Relaxed structures from a DFT study of Ga on As's site at the Ga core of the Lomer edge dislocation in GaAs (F-43m)

They can include metastable forms and reference structures, such as a clean host or a free molecule. Learned potentials proposed many of the starting structures, and made any amorphous part.

The defect in the dipole's cell (As279Ga281), relaxed in r2SCAN:
560
Lattice="19.9079 -20.1493 -2.0116 19.9108 20.1493 1.9971 0 0 16.0337" pbc="T T T"
Ga 19.898 -18.011 -0.008
As 18.041 -16.506 -0.008
As 21.964 -16.548 -0.009
Ga 24.431 -12.274 -0.01
Ga 20.435 -12.244 -0.008
Ga 16.541 -12.136 -0.006
Ga 12.63 -11.974 -0.005
As 26.512 -10.882 -0.01
As 22.449 -10.809 -0.009
As 10.616 -10.668 -0.004
As 14.636 -10.672 -0.006
As 18.528 -10.749 -0.007
Ga 8.633 -6.674 -0.004
Ga 12.6 -6.668 -0.006
Ga 16.498 -6.557 -0.006
Ga 20.37 -6.474 -0.009
Ga 24.377 -6.466 -0.01
Ga 28.467 -6.383 -0.011
Ga 32.577 -6.386 -0.012
As 10.614 -5.359 -0.006
As 6.725 -5.224 -0.005
As 14.504 -5.216 -0.004
As 18.361 -5.037 -0.008
As 22.321 -5.026 -0.009
As 26.358 -4.976 -0.011
As 34.687 -4.98 -0.013
As 30.523 -4.858 -0.012
Ga 9.412 -1.239 0.016
Ga 11.861 -1.208 0.006
Ga 5.46 -0.889 -0.035
Ga 1.501 -0.756 -0.004
Ga 15.709 -0.835 -0.021
Ga 19.708 -0.743 -0.01
Ga 23.738 -0.7 -0.01
Ga 37.302 -0.704 -0.015
Ga 27.822 -0.622 -0.011
Ga 33.222 -0.623 -0.013
As 19.527 -19.408 2
Ga 18.28 -15.092 1.998
Ga 22.242 -15.135 2.003
As 20.316 -13.666 1.998
As 24.331 -13.726 1.999
As 16.47 -13.513 1.999
Ga 18.528 -9.354 1.997
Ga 22.453 -9.362 1.995
Ga 26.497 -9.391 1.994
Ga 10.617 -9.326 2
Ga 14.626 -9.326 1.998
As 8.606 -8.013 2.001
As 12.623 -8.009 1.999
As 16.577 -7.926 1.998
As 20.471 -7.897 1.996
As 24.463 -7.926 1.994
As 28.512 -7.879 1.993
Ga 10.618 -4.032 2
Ga 6.836 -3.87 2.001
Ga 14.395 -3.852 1.999
Ga 18.168 -3.624 1.996
Ga 22.135 -3.594 1.995
Ga 26.223 -3.521 1.993
Ga 34.818 -3.525 1.992
Ga 30.521 -3.365 1.992
As 8.785 -2.519 2
As 12.437 -2.511 2
As 5.088 -2.241 2.002
As 16.128 -2.215 1.997
As 20.059 -2.149 1.996
As 24.066 -2.119 1.995
As 36.977 -2.122 1.99
As 28.226 -2.024 1.994
As 32.819 -2.025 1.992
Ga 7.407 1.583 2.002
Ga 13.203 1.923 1.997
Ga 3.917 2.081 2.003
Ga 17.262 2.101 1.997
Ga 21.229 2.143 1.996
Ga 25.145 2.205 1.995
Ga 35.901 2.205 1.99
Ga 28.795 2.683 1.993
Ga 32.253 2.683 1.992
As 6.059 3.545 2.002
Ga 11.258 3.462 2.001
As 15.13 3.471 1.998
As 19.16 3.59 1.997
As 23.094 3.64 1.996
As 26.777 3.937 1.994
As 34.271 3.938 1.992
As 30.524 4.281 1.993
Ga 8.596 7.71 2
Ga 12.652 7.709 1.999
Ga 16.72 7.865 1.998
Ga 20.709 7.901 1.996
Ga 24.6 8.01 1.995
Ga 28.513 8.175 1.994
As 10.621 9.23 2
As 14.639 9.266 1.999
As 18.695 9.338 1.998
As 22.615 9.399 1.995
As 26.506 9.475 1.994
Ga 24.641 13.585 1.993
Ga 16.759 13.677 1.998
Ga 20.763 13.666 1.996
As 18.815 15.118 1.996
As 22.774 15.101 1.993
Ga 19.935 -18.004 4.002
As 22.029 -16.563 4.002
As 18.063 -16.509 4.001
Ga 24.424 -12.271 4.004
Ga 20.433 -12.242 4.003
Ga 16.541 -12.136 4.003
Ga 12.63 -11.974 4.004
As 26.502 -10.871 4.005
As 22.446 -10.806 4.001
As 10.615 -10.668 4.005
As 14.635 -10.672 4.003
As 18.526 -10.748 4.002
Ga 8.633 -6.673 4.006
Ga 12.6 -6.668 4.003
Ga 16.498 -6.556 4.002
Ga 20.37 -6.473 4
Ga 24.377 -6.466 3.998
Ga 28.467 -6.382 3.997
Ga 32.577 -6.384 3.996
As 10.614 -5.359 4.006
As 6.725 -5.223 4.007
As 14.504 -5.216 4.002
As 18.361 -5.037 4.001
As 22.321 -5.025 4
As 26.358 -4.976 3.998
As 34.687 -4.979 3.996
As 30.523 -4.857 3.997
Ga 9.413 -1.239 3.984
Ga 11.862 -1.208 3.995
Ga 5.462 -0.889 4.039
Ga 1.502 -0.756 4.011
Ga 15.709 -0.834 4.016
Ga 19.708 -0.743 4.002
Ga 23.738 -0.7 4
Ga 37.302 -0.704 3.995
Ga 27.822 -0.622 3.998
Ga 33.222 -0.623 3.996
As 13.558 0.515 3.994
As 3.632 0.681 4.019
As 17.584 0.687 4.002
As 21.604 0.742 4.002
As 25.632 0.817 4
As 35.415 0.818 3.995
As 29.282 1.345 3.998
As 31.767 1.346 3.997
Ga 10.614 4.636 4.043
Ga 14.864 4.912 3.998
Ga 18.904 5.009 4.001
Ga 22.862 5.054 4
Ga 26.684 5.309 3.998
Ga 34.368 5.309 3.996
Ga 30.527 5.58 3.997
As 8.577 6.224 4.024
As 12.682 6.231 4.026
As 16.818 6.419 4.006
As 20.828 6.482 4.003
As 24.672 6.635 4
As 28.519 6.841 3.998
As 32.534 6.842 3.997
Ga 10.616 10.737 4.002
Ga 14.645 10.754 4.004
Ga 18.687 10.78 4.002
Ga 22.613 10.791 4
Ga 26.516 10.819 3.999
As 16.678 12.22 4.003
As 20.668 12.247 4.001
As 24.564 12.219 3.999
As 12.628 12.268 4.004
Ga 18.994 16.546 4.002
Ga 22.952 16.504 4
As 21.072 17.992 4.001
As 7.657 0.45 4.095
Ga 6.395 4.939 4.052
As 19.545 -19.405 6.006
Ga 18.286 -15.092 6.006
Ga 22.252 -15.136 6.006
As 20.322 -13.669 6.005
As 24.339 -13.732 6.004
As 16.472 -13.514 6.007
Ga 18.527 -9.354 6.006
Ga 22.451 -9.36 6.005
Ga 26.493 -9.385 6.006
Ga 10.616 -9.326 6.009
Ga 14.625 -9.326 6.007
As 8.606 -8.013 6.011
As 12.623 -8.009 6.008
As 16.576 -7.926 6.006
As 20.469 -7.896 6.005
As 24.459 -7.922 6.005
As 28.511 -7.876 6.003
Ga 10.617 -4.021 6.006
Ga 6.851 -3.86 6.008
Ga 14.389 -3.852 6.005
Ga 18.173 -3.63 6.01
Ga 22.135 -3.594 6.004
Ga 26.223 -3.521 6.002
Ga 34.82 -3.524 6.001
Ga 30.521 -3.363 6.001
As 8.794 -2.498 6.003
As 12.438 -2.502 6
As 5.091 -2.247 6.045
As 16.131 -2.223 6.014
As 20.058 -2.149 6.006
As 24.065 -2.118 6.004
As 36.979 -2.121 6
As 28.225 -2.024 6.002
As 32.821 -2.024 6.001
Ga 13.078 1.891 5.995
Ga 8.182 1.951 6.043
Ga 4.031 2.095 6.018
Ga 17.192 2.095 6.001
Ga 21.2 2.145 6.004
Ga 25.133 2.206 6.004
Ga 35.915 2.206 5.999
Ga 28.792 2.683 6.002
Ga 32.257 2.683 6.001
As 10.607 3.104 6.04
As 6.217 3.469 6.023
As 15.006 3.467 6.004
As 19.108 3.584 6.005
As 23.074 3.638 6.005
As 26.771 3.935 6.002
As 34.278 3.936 6
As 30.525 4.28 6.001
Ga 8.585 7.73 6.013
Ga 12.658 7.734 6.013
Ga 16.719 7.869 6.009
Ga 20.709 7.903 6.006
Ga 24.6 8.011 6.004
Ga 28.513 8.175 6.003
As 10.618 9.238 6.009
As 14.646 9.28 6.018
As 18.695 9.339 6.009
As 22.615 9.4 6.005
As 26.505 9.475 6.004
Ga 24.641 13.585 6.005
Ga 16.759 13.678 6.008
Ga 20.763 13.666 6.007
As 18.815 15.119 6.007
As 22.774 15.101 6.008
Ga 19.943 -18.002 8.009
As 22.037 -16.563 8.008
As 18.068 -16.51 8.009
Ga 24.427 -12.276 8.007
Ga 20.435 -12.244 8.009
Ga 16.541 -12.136 8.011
Ga 12.63 -11.974 8.011
As 26.507 -10.879 8.006
As 22.449 -10.808 8.007
As 10.615 -10.669 8.012
As 14.635 -10.673 8.011
As 18.528 -10.749 8.01
Ga 8.636 -6.671 8.014
Ga 12.598 -6.666 8.011
Ga 16.496 -6.557 8.01
Ga 20.37 -6.474 8.01
Ga 24.374 -6.462 8.007
Ga 28.467 -6.379 8.006
Ga 32.577 -6.381 8.005
As 10.614 -5.353 8.011
As 6.731 -5.22 8.014
As 14.502 -5.216 8.009
As 18.36 -5.04 8.012
As 22.318 -5.024 8.009
As 26.358 -4.975 8.007
As 34.688 -4.977 8.005
As 30.523 -4.855 8.006
Ga 9.407 -1.229 8.012
Ga 11.842 -1.233 8.011
Ga 5.546 -0.818 8.022
Ga 15.691 -0.825 8.011
Ga 1.529 -0.745 8.018
Ga 19.698 -0.743 8.009
Ga 23.732 -0.699 8.008
Ga 37.314 -0.7 8.003
Ga 27.82 -0.621 8.006
Ga 33.226 -0.622 8.005
As 7.745 0.528 8.017
As 13.496 0.527 8.011
As 3.666 0.692 8.02
As 17.564 0.695 8.009
As 21.592 0.745 8.009
As 25.626 0.818 8.008
As 35.423 0.818 8.003
As 29.281 1.345 8.006
As 31.768 1.346 8.005
Ga 10.609 4.624 8.026
Ga 6.399 4.922 8.024
Ga 14.832 4.907 8.008
Ga 18.887 5.008 8.009
Ga 22.853 5.054 8.009
Ga 26.681 5.308 8.007
Ga 34.37 5.309 8.004
Ga 30.526 5.58 8.005
As 8.578 6.217 8.014
As 12.65 6.209 8.008
As 16.797 6.411 8.01
As 20.816 6.478 8.009
As 24.666 6.633 8.007
As 28.517 6.84 8.006
As 32.534 6.841 8.004
Ga 10.615 10.742 8.012
Ga 14.647 10.762 8.018
Ga 18.687 10.782 8.013
Ga 22.613 10.792 8.01
Ga 26.517 10.819 8.008
As 16.681 12.225 8.016
As 20.669 12.248 8.012
As 24.565 12.219 8.009
As 12.628 12.272 8.014
Ga 18.998 16.549 8.011
Ga 22.954 16.503 8.018
As 21.077 17.994 8.014
As 19.545 -19.405 10.013
Ga 18.286 -15.092 10.013
Ga 22.251 -15.136 10.011
As 20.322 -13.669 10.012
As 24.339 -13.732 10.01
As 16.472 -13.514 10.014
Ga 18.526 -9.354 10.013
Ga 22.452 -9.362 10.01
Ga 26.493 -9.385 10.007
Ga 10.617 -9.327 10.016
Ga 14.624 -9.326 10.015
As 8.608 -8.013 10.017
As 12.622 -8.008 10.015
As 16.574 -7.926 10.014
As 20.47 -7.899 10.012
As 24.46 -7.923 10.009
As 28.511 -7.877 10.009
Ga 10.616 -4.022 10.017
Ga 6.849 -3.858 10.018
Ga 14.389 -3.859 10.016
Ga 18.167 -3.625 10.014
Ga 22.132 -3.594 10.013
Ga 26.222 -3.52 10.011
Ga 34.823 -3.523 10.009
Ga 30.522 -3.363 10.01
As 8.792 -2.502 10.017
As 12.441 -2.509 10.017
As 5.116 -2.216 10.019
As 16.118 -2.216 10.014
As 20.053 -2.147 10.014
As 24.062 -2.117 10.012
As 36.985 -2.119 10.007
As 28.224 -2.023 10.011
As 32.823 -2.024 10.009
Ga 8.191 1.916 10.019
Ga 13.059 1.907 10.015
Ga 4.049 2.103 10.021
Ga 17.184 2.097 10.013
Ga 21.195 2.146 10.013
Ga 25.131 2.207 10.012
Ga 35.918 2.207 10.007
Ga 28.792 2.683 10.01
Ga 32.258 2.683 10.009
As 10.617 3.103 10.017
As 6.238 3.467 10.019
As 14.997 3.468 10.015
As 19.101 3.585 10.014
As 23.071 3.638 10.013
As 26.77 3.935 10.011
As 34.279 3.935 10.008
As 30.525 4.28 10.009
Ga 8.595 7.721 10.018
Ga 12.634 7.708 10.016
Ga 16.709 7.863 10.014
Ga 20.704 7.9 10.013
Ga 24.598 8.01 10.012
Ga 28.512 8.174 10.01
As 10.617 9.238 10.017
As 14.629 9.263 10.016
As 18.687 9.334 10.014
As 22.611 9.397 10.012
As 26.504 9.473 10.012
Ga 24.647 13.589 10.012
Ga 16.764 13.685 10.016
Ga 20.766 13.668 10.017
As 18.821 15.123 10.016
As 22.778 15.102 10.021
Ga 19.935 -18.004 12.017
As 22.028 -16.563 12.014
As 18.063 -16.509 12.017
Ga 24.424 -12.272 12.011
Ga 20.432 -12.242 12.015
Ga 16.54 -12.136 12.018
Ga 12.63 -11.974 12.019
As 26.502 -10.872 12.009
As 22.446 -10.807 12.014
As 10.616 -10.668 12.02
As 14.635 -10.672 12.018
As 18.526 -10.748 12.017
Ga 8.635 -6.672 12.021
Ga 12.598 -6.667 12.02
Ga 16.497 -6.558 12.02
Ga 20.371 -6.476 12.015
Ga 24.377 -6.467 12.015
Ga 28.467 -6.382 12.014
Ga 32.578 -6.385 12.013
As 10.614 -5.354 12.022
As 6.73 -5.22 12.022
As 14.502 -5.217 12.022
As 18.361 -5.041 12.015
As 22.321 -5.026 12.016
As 26.358 -4.976 12.014
As 34.688 -4.979 12.012
As 30.523 -4.858 12.013
Ga 9.407 -1.229 12.022
Ga 11.842 -1.233 12.023
Ga 5.546 -0.819 12.016
Ga 15.691 -0.825 12.018
Ga 1.528 -0.745 12.024
Ga 19.698 -0.743 12.018
Ga 23.732 -0.698 12.016
Ga 37.314 -0.7 12.011
Ga 27.82 -0.621 12.015
Ga 33.226 -0.622 12.013
As 7.744 0.528 12.02
As 13.496 0.527 12.018
As 3.666 0.692 12.021
As 17.564 0.695 12.018
As 21.592 0.745 12.017
As 25.626 0.818 12.016
As 35.423 0.819 12.011
As 29.281 1.345 12.014
As 31.768 1.346 12.013
Ga 10.609 4.624 12.009
Ga 6.399 4.922 12.014
Ga 14.832 4.907 12.022
Ga 18.887 5.008 12.019
Ga 22.853 5.054 12.017
Ga 26.681 5.308 12.015
Ga 34.37 5.309 12.012
Ga 30.526 5.58 12.014
As 8.578 6.217 12.021
As 12.65 6.209 12.024
As 16.796 6.411 12.019
As 20.816 6.477 12.017
As 24.666 6.633 12.015
As 28.517 6.84 12.014
As 32.534 6.841 12.013
Ga 10.615 10.742 12.022
Ga 14.647 10.761 12.013
Ga 18.686 10.779 12.016
Ga 22.615 10.792 12.015
Ga 26.518 10.819 12.015
As 16.68 12.224 12.015
As 20.667 12.244 12.016
As 24.567 12.22 12.015
As 12.628 12.271 12.019
Ga 22.975 16.523 12.017
Ga 19.005 16.552 12.02
As 21.086 18 12.018
As 19.526 -19.408 14.019
Ga 18.28 -15.092 14.021
Ga 22.242 -15.135 14.014
As 20.316 -13.666 14.019
As 24.33 -13.726 14.016
As 16.47 -13.513 14.022
Ga 18.528 -9.355 14.022
Ga 22.453 -9.363 14.02
Ga 26.497 -9.391 14.019
Ga 10.617 -9.326 14.025
Ga 14.626 -9.327 14.023
As 8.607 -8.013 14.025
As 12.623 -8.01 14.024
As 16.576 -7.927 14.024
As 20.471 -7.898 14.021
As 24.462 -7.926 14.02
As 28.512 -7.879 14.019
Ga 10.617 -4.021 14.027
Ga 6.851 -3.861 14.027
Ga 14.389 -3.853 14.026
Ga 18.173 -3.631 14.017
Ga 22.136 -3.595 14.02
Ga 26.223 -3.521 14.018
Ga 34.82 -3.525 14.016
Ga 30.521 -3.365 14.018
As 8.793 -2.498 14.03
As 12.438 -2.502 14.034
As 5.089 -2.248 13.993
As 16.131 -2.224 14.014
As 20.059 -2.15 14.02
As 24.065 -2.119 14.019
As 36.979 -2.121 14.014
As 28.225 -2.024 14.018
As 32.82 -2.025 14.016
Ga 13.078 1.891 14.034
Ga 8.18 1.951 13.994
Ga 4.031 2.095 14.023
Ga 17.192 2.095 14.025
Ga 21.2 2.145 14.022
Ga 25.133 2.206 14.021
Ga 35.915 2.206 14.015
Ga 28.792 2.683 14.019
Ga 32.257 2.683 14.017
As 10.607 3.103 13.995
As 6.217 3.469 14.014
As 15.006 3.467 14.027
As 19.108 3.584 14.022
As 23.074 3.638 14.021
As 26.771 3.936 14.019
As 34.278 3.936 14.017
As 30.525 4.28 14.018
Ga 8.584 7.729 14.023
Ga 12.658 7.734 14.018
Ga 16.718 7.868 14.02
Ga 20.709 7.902 14.02
Ga 24.6 8.01 14.019
Ga 28.513 8.174 14.018
As 10.618 9.237 14.025
As 14.645 9.279 14.014
As 18.695 9.338 14.02
As 22.615 9.399 14.019
As 26.506 9.474 14.019
Ga 24.647 13.588 14.019
Ga 16.76 13.677 14.022
Ga 20.764 13.666 14.018
As 18.817 15.119 14.021
As 22.776 15.1 14.012
As 7.654 0.449 15.942
As 13.558 0.514 16.035
As 3.63 0.681 16.022
As 17.585 0.687 16.025
As 21.604 0.742 16.023
As 25.632 0.817 16.024
As 35.415 0.817 16.018
As 29.282 1.345 16.022
As 31.767 1.346 16.021
Ga 10.615 4.634 15.991
Ga 6.394 4.939 15.985
Ga 14.863 4.912 16.032
Ga 18.904 5.009 16.027
Ga 22.862 5.054 16.025
Ga 26.685 5.309 16.023
Ga 34.368 5.309 16.021
Ga 30.527 5.58 16.022
As 8.577 6.222 16.012
As 12.681 6.231 16.006
As 16.818 6.418 16.024
As 20.828 6.481 16.024
As 24.672 6.635 16.023
As 28.519 6.841 16.023
As 32.534 6.842 16.021
Ga 10.616 10.737 16.031
Ga 14.645 10.753 16.027
Ga 18.687 10.78 16.026
Ga 22.613 10.791 16.024
Ga 26.517 10.818 16.023
As 16.678 12.219 16.027
As 20.668 12.247 16.024
As 24.565 12.219 16.022
As 12.628 12.268 16.029
Ga 18.996 16.547 16.025
Ga 22.953 16.502 16.015
As 21.075 17.993 16.021
